Simulation summary

According to ωB97M-V/SMD//B3LYP-D4, the second transition state in the aqueous oxidation of the Si-Si bond of SiH2(OH)-SiF3 (a cluster model of silicon) by HO2⁻ (3 further explicit waters, etchant at 1 mol/L, multistep oxidation; at this point: Si-O forms, Si-Si breaks, O-O breaks and 3 H transfers) has a Si-Si Wiberg bond order (bond to the leaving group) of 0.63, an intrinsic atomic orbital charge on the central Si of 0.77 e, an intrinsic atomic orbital charge on the leaving Si of 1.73 e and a Si-O Wiberg bond order (forming bond) of 0.18.
According to ωB97M-V/SMD//B3LYP-D4, the first intermediate in the aqueous cleavage of the Si-Si bond of SiH2(SiH3)-SiH3 (a cluster model of silicon) by OH⁻ (3 further explicit waters, etchant at 1 mol/L, associative path; at this point: adduct) has a Si-Si Wiberg bond order (bond to the leaving group) of 0.96, an intrinsic atomic orbital charge on the central Si of 0.40 e, an intrinsic atomic orbital charge on the leaving Si of 0.34 e and a Si-O Wiberg bond order (new bond) of 0.35.
According to ωB97M-V/SMD//B3LYP-D4, the first intermediate in the aqueous cleavage of the Si-Si bond of SiH(OH)-Si on an edge of a ten-atom cage cut from silicon and capped with H, as on a (100) face (a cluster model of silicon) by F⁻ (3 further explicit waters, etchant at 1 mol/L, associative path; at this point: adduct) has a Si-Si Wiberg bond order (bond to the leaving group) of 0.75, an intrinsic atomic orbital charge on the central Si of 0.97 e, an intrinsic atomic orbital charge on the leaving Si of -0.11 e and a Si-F Wiberg bond order (new bond) of 0.37.
At the ωB97M-V/SMD//B3LYP-D4 level, the fourth transition state in the aqueous oxidation of the Si-Si bond of SiF3-SiH3 (a cluster model of silicon) by HO2⁻ (3 further explicit waters, etchant at 1 mol/L, multistep oxidation; at this point: Si-O breaks) shows a Si-Si Wiberg bond order (bond to the leaving group) of 0.84, an intrinsic atomic orbital charge on the central Si of 1.64 e and an intrinsic atomic orbital charge on the leaving Si of 0.28 e.
According to ωB97M-V/SMD//B3LYP-D4, the intermediate in the aqueous oxidation of the Si-Si bond of Si(SiH3)2(OH)-SiH3 (a cluster model of silicon) by HO2⁻ (3 further explicit waters, etchant at 1 mol/L, multistep oxidation; at this point: adduct) has a Si-Si Wiberg bond order (bond to the leaving group) of 0.90, an intrinsic atomic orbital charge on the central Si of 0.78 e and an intrinsic atomic orbital charge on the leaving Si of 0.28 e.
At the ωB97M-V/SMD//B3LYP-D4 level, the first transition state in the aqueous oxidation of the Si-Si bond of SiH2(OH)-SiF3 (a cluster model of silicon) by H2O2 (3 further explicit waters, etchant at 1 mol/L, multistep oxidation; at this point: Si-O forms and H transfer) shows a Si-Si Wiberg bond order (bond to the leaving group) of 0.88, an intrinsic atomic orbital charge on the central Si of 0.74 e and an intrinsic atomic orbital charge on the leaving Si of 1.63 e.
According to ωB97M-V/SMD//B3LYP-D4, the first transition state in the aqueous cleavage of the Si-Si bond of Si(OH)2-Si on an edge of a ten-atom cage cut from silicon and capped with H, as on a (100) face (a cluster model of silicon) by OH⁻ (3 further explicit waters, etchant at 1 mol/L, associative path; at this point: Si-O forms) has a Si-Si Wiberg bond order (bond to the leaving group) of 0.89, an intrinsic atomic orbital charge on the central Si of 1.15 e, an intrinsic atomic orbital charge on the leaving Si of -0.03 e and a Si-O Wiberg bond order (forming bond) of 0.20.
According to ωB97M-V/SMD//B3LYP-D4, the first transition state in the aqueous cleavage of the Si-Si bond of SiH3-SiH3 (a cluster model of silicon) by HF2⁻ with NH4⁺ (3 further explicit waters, etchant at 1 mol/L, its parts already together, associative path; at this point: Si-F forms) has a Si-Si Wiberg bond order (bond to the leaving group) of 0.93, an intrinsic atomic orbital charge on the central Si of 0.53 e, an intrinsic atomic orbital charge on the leaving Si of 0.28 e and a Si-F Wiberg bond order (forming bond) of 0.16.
According to ωB97M-V/SMD//B3LYP-D4, the second transition state in the aqueous cleavage of the Si-Si bond of SiH2(OH)-SiH2PH2 (a cluster model of phosphorus-doped silicon) by F⁻ (3 further explicit waters, etchant at 1 mol/L, associative path; at this point: Si-Si breaks) has a Si-Si Wiberg bond order (bond to the leaving group) of 0.31, an intrinsic atomic orbital charge on the central Si of 1.33 e and an intrinsic atomic orbital charge on the leaving Si of -0.13 e.
According to ωB97M-V/SMD//B3LYP-D4, the first transition state in the aqueous cleavage of the Si-Si bond of Si(SiH3)(OH)2-SiH3 (a cluster model of silicon) by OH⁻ with N(CH3)4⁺ (3 further explicit waters, etchant at 1 mol/L, its parts already together, associative path; at this point: Si-O forms) has a Si-Si Wiberg bond order (bond to the leaving group) of 0.93, an intrinsic atomic orbital charge on the central Si of 1.08 e, an intrinsic atomic orbital charge on the leaving Si of 0.33 e and a Si-O Wiberg bond order (forming bond) of 0.19.
According to ωB97M-V/SMD//B3LYP-D4, the second transition state in the aqueous oxidation of the Si-Si bond of Si(SiH3)2(OH)-SiH3 (a cluster model of silicon) by H2O2 with NH3 (3 further explicit waters, etchant at 1 mol/L, its parts already together, multistep oxidation; at this point: Si-O forms, Si-Si breaks, O-O breaks and H transfer) has a Si-Si Wiberg bond order (bond to the leaving group) of 0.69, an intrinsic atomic orbital charge on the central Si of 0.76 e and an intrinsic atomic orbital charge on the leaving Si of 0.26 e.
At the ωB97M-V/SMD//B3LYP-D4 level, the first transition state in the aqueous cleavage of the Si-Si bond of Si(BH3⁻)(SiH3)(OH)-SiH3 (a cluster model of silicon with boron) by HF (3 further explicit waters, etchant at 1 mol/L, direct path with no adduct; at this point: Si-F forms, Si-Si breaks and 2 H transfers) shows a Si-Si Wiberg bond order (bond to the leaving group) of 0.24, an intrinsic atomic orbital charge on the central Si of 1.12 e, an intrinsic atomic orbital charge on the leaving Si of -0.22 e and a Si-F Wiberg bond order (forming bond) of 0.50.
According to ωB97M-V/SMD//B3LYP-D4, the first transition state in the aqueous cleavage of the Si-Si bond of Si(OSiH3)(SiH3)2-SiH3 (a cluster model of silicon under its native oxide) by OH⁻ (3 further explicit waters, etchant at 1 mol/L, associative path; at this point: Si-O forms and H transfer) has a Si-Si Wiberg bond order (bond to the leaving group) of 0.96, an intrinsic atomic orbital charge on the central Si of 0.50 e, an intrinsic atomic orbital charge on the leaving Si of 0.38 e and a Si-O Wiberg bond order (forming bond) of 0.10.
According to ωB97M-V/SMD//B3LYP-D4, the first transition state in the aqueous cleavage of the Si-Si bond of SiH2(SiH3)-SiH3 (a cluster model of silicon) by HF with acetic acid (3 further explicit waters, etchant at 1 mol/L, its parts already together, associative path; at this point: Si-F forms and 3 H transfers) has a Si-Si Wiberg bond order (bond to the leaving group) of 0.84, an intrinsic atomic orbital charge on the central Si of 0.50 e, an intrinsic atomic orbital charge on the leaving Si of 0.20 e and a Si-F Wiberg bond order (forming bond) of 0.26.
At the ωB97M-V/SMD//B3LYP-D4 level, the second transition state in the aqueous oxidation of the Si-Si bond of Si(SiH3)(OH)F-SiH3 (a cluster model of silicon) by H2O2 (3 further explicit waters, etchant at 1 mol/L, multistep oxidation; at this point: Si-O forms, Si-Si breaks, O-O breaks and H transfer) shows a Si-Si Wiberg bond order (bond to the leaving group) of 0.68, an intrinsic atomic orbital charge on the central Si of 1.24 e and an intrinsic atomic orbital charge on the leaving Si of 0.36 e.
According to ωB97M-V/SMD//B3LYP-D4, the first intermediate in the aqueous oxidation of the Si-Si bond of Si(SiH3)F2-SiH3 (a cluster model of silicon) by HO2⁻ (3 further explicit waters, etchant at 1 mol/L, multistep oxidation; at this point: adduct) has a Si-Si Wiberg bond order (bond to the leaving group) of 0.93, an intrinsic atomic orbital charge on the central Si of 1.16 e, an intrinsic atomic orbital charge on the leaving Si of 0.33 e and a Si-O Wiberg bond order (new bond) of 0.33.
At the ωB97M-V/SMD//B3LYP-D4 level, the second transition state in the aqueous oxidation of the Si-Si bond of SiH(OH)2-SiH3 (a cluster model of silicon) by HO2⁻ (3 further explicit waters, etchant at 1 mol/L, multistep oxidation; at this point: Si-O forms, Si-Si breaks, O-O breaks and H transfer) shows a Si-Si Wiberg bond order (bond to the leaving group) of 0.71, an intrinsic atomic orbital charge on the central Si of 1.33 e and an intrinsic atomic orbital charge on the leaving Si of 0.28 e.
According to ωB97M-V/SMD//B3LYP-D4, the first intermediate in the aqueous cleavage of the Si-Si bond of Si(SiH3)2(OH)-SiH3 (a cluster model of silicon) by HO2⁻ (keeping its O-O bond) (3 further explicit waters, etchant at 1 mol/L, associative path; at this point: adduct) has a Si-Si Wiberg bond order (bond to the leaving group) of 0.73, an intrinsic atomic orbital charge on the central Si of 0.79 e and an intrinsic atomic orbital charge on the leaving Si of 0.14 e.
According to ωB97M-V/SMD//B3LYP-D4, the first transition state in the aqueous cleavage of the Si-Si bond of Si(OH)3-SiH3 (a cluster model of silicon) by water (helped by NH3) (3 further explicit waters, etchant at 1 mol/L, associative path; at this point: Si-O forms) has a Si-Si Wiberg bond order (bond to the leaving group) of 0.89, an intrinsic atomic orbital charge on the central Si of 1.52 e, an intrinsic atomic orbital charge on the leaving Si of 0.29 e and a Si-O Wiberg bond order (forming bond) of 0.20.
At the ωB97M-V/SMD//B3LYP-D4 level, the second transition state in the aqueous cleavage of the Si-Si bond of Si(SiH3)2(OH)-SiH3 (a cluster model of silicon) by HF with acetic acid (3 further explicit waters, etchant at 1 mol/L, its parts already together, associative path; at this point: Si-Si breaks and H transfer) shows a Si-Si Wiberg bond order (bond to the leaving group) of 0.08, an intrinsic atomic orbital charge on the central Si of 1.08 e and an intrinsic atomic orbital charge on the leaving Si of -0.21 e.
At the ωB97M-V/SMD//B3LYP-D4 level, the first intermediate in the aqueous cleavage of the Si-Si bond of SiHF-Si on an edge of a ten-atom cage cut from silicon and capped with H, as on a (100) face (a cluster model of silicon) by water (3 further explicit waters, in pure water, associative path; at this point: adduct) shows a Si-Si Wiberg bond order (bond to the leaving group) of 0.91, an intrinsic atomic orbital charge on the central Si of 0.86 e, an intrinsic atomic orbital charge on the leaving Si of -0.01 e and a Si-O Wiberg bond order (new bond) of 0.63.
At the ωB97M-V/SMD//B3LYP-D4 level, the intermediate in the aqueous oxidation of the Si-Si bond of Si(OH)3-SiH3 (a cluster model of silicon) by H2O2 with NH3 (3 further explicit waters, etchant at 1 mol/L, its parts already together, multistep oxidation; at this point: adduct) shows a Si-Si Wiberg bond order (bond to the leaving group) of 0.83, an intrinsic atomic orbital charge on the central Si of 1.52 e and an intrinsic atomic orbital charge on the leaving Si of 0.26 e.
At the ωB97M-V/SMD//B3LYP-D4 level, the intermediate in the aqueous oxidation of the Si-Si bond of SiH(SiH3)2-SiH3 (a cluster model of silicon) by H2O2 with HF (3 further explicit waters, etchant at 1 mol/L, its parts already together, multistep oxidation; at this point: with the bond whole) shows a Si-Si Wiberg bond order (bond to the leaving group) of 0.93, an intrinsic atomic orbital charge on the central Si of -0.02 e and an intrinsic atomic orbital charge on the leaving Si of 0.51 e.
At the ωB97M-V/SMD//B3LYP-D4 level, the second transition state in the aqueous oxidation of the Si-Si bond of Si(SiH3)(OH)2-SiH3 (a cluster model of silicon) by peracetic acid with HF (3 further explicit waters, etchant at 1 mol/L, its parts already together, multistep oxidation; at this point: Si-O forms, Si-Si breaks, O-O breaks and 3 H transfers) shows a Si-Si Wiberg bond order (bond to the leaving group) of 0.76, an intrinsic atomic orbital charge on the central Si of 1.15 e and an intrinsic atomic orbital charge on the leaving Si of 0.34 e.